Calculated properties

solid Cu(C8H5F3NO)2 (C8H5F3NO has SMILES [O-]C(=Cc1ccccn1)C(F)(F)F), molecular crystal, space group P-1, 2 formula units per primitive cell; r²SCAN-D4//rev-vdW-DF2 (remark: the same calculation in rev-vdW-DF2 missed its lab check on differences between like compounds; melting and decomposition are ignored; this method overstates metal-organics' vapor pressures, on average over tenfold); log10 of the 25 °C saturation vapor pressure in Pa -6.4; log10 of the 125 °C saturation vapor pressure in Pa -0.2; log10 of the 175 °C saturation vapor pressure in Pa 1.8; log10 of the 225 °C saturation vapor pressure in Pa 3.5; sublimation temperature T<sub>sub</sub> at a vapour pressure of 1 mmHg 456 K
(0001) face of ruthenium with atomic oxygen adsorbed in one of every four hcp hollows (2×2 periodicity), reaction MoOCl4 → MoCl4* + O*, 1.01 nm² cell; rev-vdW-DF2//r²SCAN+rVV10 (remark: r2SCAN+rVV10 missed its lab check on barriers; a higher saddle may lie on the way); ΔE‡ (from the adsorbed state) 0.78 eV; ΔE<sub>TS</sub> (vs. separated reactants) -2.17 eV
amorphous ternary oxide containing indium and zinc in a mole ratio of 1 to 5, Zn atom (neighbours O at 1.96, 1.97, 2.06 and 2.31 Å; H at 1.73 Å; nearest metal Zn at 2.67 Å; 1.73 Å from the defect) at interstitial H (charge 0; as H on metal; nearest metals Zn at 1.7 Å, Zn at 1.7 Å, Zn at 2.6 Å, Zn at 2.8 Å and Zn at 2.9 Å); r2SCAN meta-GGA (remark: a learned potential made the glass; this form is never the stable one in HSE06); atomic s spin population ρ<sub>s</sub> in the PAW sphere -0.006 electrons; n<sub>p</sub>↑ − n<sub>p</sub>↓ within the atomic PAW sphere 0.010 electrons; d spin density integrated over the atom's PAW sphere 0.047 electrons
elementary step SiH<sub>2</sub>I<sub>2</sub>* → SiHI<sub>2</sub>* + H* on the Si-terminated (011) surface of PtSi (axes b < a < c); RPBE//rev-vdW-DF2 (remark: not checked against measurements); energy change of the surface reaction, each species adsorbed on its own -1.51 eV
Ge (Fd-3m) with Sn on 1.56% of the Ge sites (6.8×10²⁰ cm⁻³), periodic array of neutral dopants, at the undoped r2SCAN lattice, no spin-orbit coupling, conduction band edge taken at L; r2SCAN meta-GGA (remark: not checked against measurements); Γ-valley energy relative to the conduction band minimum in the undoped host -0.062 eV; Δ(E<sub>Γ</sub> − E<sub>c</sub>) of the Γ conduction valley on doping 0.015 eV; energy separation of the Δ valley at 0.81 ΓX from the conduction band edge in the undoped material 0.346 eV; change in E<sub>valley</sub> − E<sub>c</sub> on doping for the conduction valley at k = 0.81 ΓX -0.018 eV
bare (100)-oriented copper surface, ordered monolayer of the carboxylic acid C9H18O2 (R-COOH → RCOO* + ½ H2, R = octyl); r²SCAN+rVV10 on rev-vdW-DF2 geometries (remark: this kind of calculation missed its lab check); molecular areal density of lowest energy per molecule (candidates 3.94, 4.51 and 5.26) 3.94 molecules/nm²
lead-doped tetragonal Hf<sub>0.5</sub>Zr<sub>0.5</sub>O<sub>2</sub> (space group P42/nmc) with Pb on 3.12% of its cation sites and compensating vacancies on 1.56% of its O sites, stress-free, one quasi-random Zr16Hf15PbO63 cell; HSE06 hybrid DFT (remark: the same calculation in r2SCAN+rVV10 missed its lab check; the tetragonal cell is distorted, and is tetragonal only on average; the cell is held, and may deform if free; linear only in small fields; functionals disagree widely); direction-averaged clamped-strain static permittivity 35.9; lowest principal static dielectric constant at constant strain 20.3; intermediate principal clamped static permittivity ε^S 38.9; largest principal static relative permittivity ε^S 48.6
H<sub>2</sub>* → 2 H* on H-precovered Rh(111) (13.9 H/nm²), 1.01 nm² cell; RPBE//rev-vdW-DF2 (remark: not checked against measurements); energy change of the surface reaction, each species adsorbed on its own -0.71 eV
gas-phase conversion of MoO<sub>2</sub>Br<sub>2</sub> to MoO<sub>2</sub>BrI via protonolysis by HI with release of HBr; CCSD(T)//ωB97X-D3(BJ) (remark: the same calculation in ωB97M-V missed its lab check on activation energies; its basis overbinds saddles with such heavy atoms, so the barrier is probably too low); ΔH‡(298 K) relative to separated reactants on the singlet surface 48.6 kJ mol⁻¹
rutile TiO2 with 2 La for Ti and 1 O vacancy in 8 formula units, lowest arrangement found, (001) film at 0% biaxial strain, space group P1; DFT (PBEsol) (remark: not checked against measurements; the rutile cell is partly reconstructed); min. optical phonon freq. at Γ (23 atoms/cell, no NAC) 86 cm^-1; highest long-wavelength optical phonon frequency (23-atom cell, no longitudinal-transverse splitting) 837 cm^-1
an isolated pair of neutral Cr and Ru atoms, lowest electronic state found, relative to the separate atoms; scalar-relativistic MP2 (remark: not checked against measurements; far from CCSD(T), as second order isn't enough); energy relative to the separated atoms at R = 1.2 Å 28.41 eV
carbon substituted for silicon at the coincidence interface between silicon-terminated CoSi<sub>2</sub>(111) and tantalum-terminated WC-structured TaN(0001), substituting on the most open Si site, one solute atom per 0.86 nm², matched at 7:12 surface cells, rotated by 10.9°, TaN strained by -2.2% and -2.2%; r2SCAN meta-GGA (remark: not checked against measurements; an idealized interface, with no sites tried inside the TaN); energy of the segregated solute minus that of the solute on a substitutional site in bulk CoSi<sub>2</sub> -1.71 eV
gas-phase reaction PH2(iBu) → PH3 + Me2C=CH2; PBE0-D3(BJ); magnitude of the imaginary vibrational frequency at the first-order saddle point 1341 cm^-1; transition-state C-H bond length (bond being broken) 1.395 Å; transition-state P-C bond length (bond being broken) 2.438 Å; r‡(P···H), forming 1.665 Å
amorphous Al<sub>2</sub>O<sub>3</sub> with 7.2 OH/nm², inhibitor layer of hexafluoroacetylacetone (enol) (bound by Hhfac + OH* → C5HO2F6* + H2O), 1.11 nm² cell; rev-vdW-DF2//r²SCAN+rVV10 (remark: r2SCAN+rVV10 missed its lab check on layers' densities and losses; one patch of a glass that a learned potential made; the slab has a lower form); full-layer coverage, until sites run out or further molecules gain over 1.0 eV less than the first 1.8 molecules per nm²
gas-phase reaction MgBr → Mg + Br; PBE0-D3(BJ) (remark: not checked against measurements); DH_298 (bond dissociation enthalpy) 267.0 kJ mol⁻¹; reaction entropy at 298 K and 1 bar 79 J/(mol K)
180° DW on (11-20) in wurtzite-type Al<sub>0.583</sub>Mg<sub>0.208</sub>Zr<sub>0.208</sub>N, the armchair inversion boundary, one random arrangement of 240 sites; r²SCAN on r²SCAN+rVV10 geometries (remark: not checked against measurements); DW energy 213 mJ/m²; average activation energy per unit wall area for moving a flat domain wall by one step 156 mJ/m²